First-principles data

Calculations on the complex formed by a zirconium-for-hafnium substitution and a strontium-for-hafnium substitution (Zr_Hf–Sr_Hf) in monoclinic hafnium(IV) oxide (space group P2_1/c, monoclinic) (charge -1, spin 1/2, about C1 symmetry, nucleus: Hf with 7 O at 1.97 to 2.28 Å, 2.1 Å from the atom with the most spin) with HSE06 (remark: the isotropic part lacks core polarization) yield an A_iso(¹⁷⁷Hf) of -22.7 MHz and a ¹⁷⁷Hf anisotropic hyperfine parameter b (A∥ = a + 2b) of -1.09 MHz.